Calculated properties

Q: What does GAM give for tetragonal NbIr3Al2 [P4/mmm]?
A: The average volume per atom is 14.4 A^3/atom.

Q: What does r²SCAN give for a vanadium atom occupying a zinc lattice site in wolframite-type zinc tungstate (substituted fraction x = 1/4)?
A: The lattice parameter a is 4.675 angstrom, the b-axis lattice constant is 5.717 angstrom, the unit-cell parameter c is 4.955 angstrom, the average distance from the dopant site to its 6 nearest neighbors is 2.070 angstrom and the per-atom volume change ΔV/V0 is 0.006 %.

Q: What does GGA-PBEsol give for trigonal Cr3WMo2C6 [P3m1]?
A: The formation energy from the elements is -0.12 eV/atom.

Task: estimate the HSE result for IrN2 [P21/c].
Answer: computed largest gap near EF 1.113 eV and computed highest occupied to lowest unoccupied eigenvalue gap 1.113 eV

Q: What does SOGGA give for orthorhombic In6NPSb4 [Pmm2]?
A: The density of states within about 0.4 eV of the Fermi energy is 0.130 states/eV per atom.

Task: estimate the r²SCAN result for BaSI [C2/m].
Answer: average volume per atom 37.2 A^3/atom

Task: estimate the r²SCAN result for CoCrP2 [P21/m].
Answer: lattice parameter a 5.169 angstrom, b-axis lattice constant 3.106 angstrom, unit-cell parameter c 5.796 angstrom, density ρ 6.171 g cm⁻³, mean nearest-neighbour (NN) spacing 2.245 angstrom and angle β between the conventional lattice vectors a and c 90.40 °

Q: What does GGA-PBEsol give for cubic Ba2CrNbO6 [Fm-3m] (remark: not the ground state)?
A: The formation energy from the elements is -2.86 eV/atom.